Compound & Symmetry & Case & Method & Remark & Result \\
\hline
orthorhombic ordered YGe0.25Si0.75 & #25 & (001) slab, Y termination above Si, Si, Y, Y and Ge & DFT-r2SCAN & - & vacuum work function 2.3 eV \\
Cu2Cd0.5Zn0.5GeSe4 & #121 & random substitutional alloy & DFT-HSE06 & - & energy gap to the conduction band edge at the zone-boundary point k = (0.5, 0.5, 0) 1.17 eV \\
GaAs (gallium arsenide) & - & (O(As)–Si(As)) defect complex & DFT-r2SCAN & the host may rearrange around O_As–Si_As(-2) & (2−/0) charge transition level above the VBM 0.98 eV \\
orthorhombic ordered Mg0.4Cd0.2Zn0.4Se & #44 & (010) slab, MgSe termination above MgSe, from the bulk band edges & DFT-HSE06 & - & ionization potential 6.2 eV \\